Simulation summary

ClF2Na (P6_3/mmc, No. 194) by DFT-r2SCAN -> E_form -1.76 eV/atom
lanthanum gold oxide LaAuO (P4/nmm, No. 129) by SevenNet-0 (machine-learned potential) -> E_form -2.12 eV/atom
C2N6SiY2 (C2/m, No. 12) by vdW-DF-C09 -> E_form -0.93 eV/atom
Pd3MgIn2 (P-3m1) by PET-OMAD-S (machine-learned potential) -> E_form -0.63 eV/atom
strontium aluminum selenide SrAl2Se4 (Cccm, No. 66) by r2SCAN+D3(BJ)-ATM -> E_form -1.48 eV/atom
Sb2SnTe4 (R-3m, No. 166) by DFT (LDA) (remark: doubtful: it includes the strain energy of another functional's geometry) -> E_form -0.15 eV/atom [experimental value: formation enthalpy -140.4 kJ/mol (298 K, EMF)]
hafnium zirconium titanium nitride HfZrTi2N4 (Pmm2, No. 25) by DFT-r2SCAN -> E_form -1.80 eV/atom
intermetallic HfMo5Ga2 (P-4m2, No. 115) by DFT-r2SCAN -> E_form -0.18 eV/atom
lithium copper gallium sulfide LiCuGa2S4 (I-42m, No. 121) by r2SCAN+D3(BJ)-ATM -> E_form -1.00 eV/atom
As2B3Ga5N6 (P3m1, No. 156) by WC (remark: doubtful: it includes the strain energy of another functional's geometry) -> E_form -0.17 eV/atom
Mg2ZnI6 (C2/m) by rVV10 -> E_form -1.20 eV/atom
intermetallic Hf6Nb2VIn3 (Cmmm, No. 65) by DFT-PBEsol -> E_form -0.13 eV/atom